DFT results

| crystal | symmetry | system | theory | calculated energy band gap [eV] | measured |
|---|---|---|---|---|---|
| hafnium zirconium oxide HfZrO4 | P-4m2 | [110] axis strained uniaxially by +1% | WC | 4.15 | - |
| Ba2AlNbO6 | P4/mmm | - | HSE06@PBE | 2.34 | - |
| Mg2SnSiN4 | I-4 | - | HSE06@PBE | 3.54 | - |
| cadmium zinc sulfide CdZnS2 | P3m1 | [11-20] axis strained uniaxially by +3% | DFT-HSE06 | 2.35 | - |
| HfSSe | P21/m | - | HSE06@PBE | 1.54 | - |
| Ni2In-type FeNiGe | - | (11-20) in-plane biaxial strain of +2.4% | DFT (LDA) | 0.00 | - |
| Al2AsBi | R3m | on the lattice of Al2AsSb | PBEsol0 | 0.95 | - |
| Si3Se2O4 | C2 | - | WC | 2.37 | - |
| ruthenium palladium nickel silicide RuPd2NiSi4 | Pm | [100] axis strained uniaxially by -1.2% | LDA (VWN) | 0.00 | - |
| tetragonal LaOCl | P4/nmm | (100) in-plane biaxial strain of +4.5% | HSE06@PBE | 6.63 | - |
| Sr2HfZrO6 | I4/m | - | PBE0 | 6.21 | - |
| SrBiO2I | Cmcm | uniaxial ε_[100] = -1.5%, ε_⊥ = 0 | DFT-PBEsol | 2.75 | - |
| w-BN | P63mc | - | GW (G0W0 from PBE) | 6.72 | BN (phase not stated): band gap 6.4 eV (300 K, indirect) |
| GaSbBr6 | - | freestanding sheet | PBEsol+D3(BJ) | 2.14 | - |
| tungsten molybdenum carbide WMo3C4 | Pmm2 | - | DFT-r2SCAN | 0.00 | - |
| intermetallic FeCoNi2 | Pmmm | (001) in-plane biaxial strain of -3% | revPBE | 0.00 | - |